DFT results

r2SCAN with spin–orbit coupling run on Ba5Sb2O2 (space group P4/mmm), p-type carriers (remark: The undoped crystal's own electrons and holes change the coefficient by 10 μV/K or more up to 10¹⁸ per cm³ at 600 K and up to 10¹⁹ at 900 K, and the second set's often at heavier doping and lower temperature too. Those values hang on the gap, and on giving electrons and holes the same relaxation time. r2SCAN usually makes a gap too narrow. HSE06 gives these bands a gap of 0.68 eV) finished: maximum PF/τ at 300 K with a Seebeck coefficient of at least 100 μV/K in magnitude = 2.5 ×10¹⁰ W/(m K² s)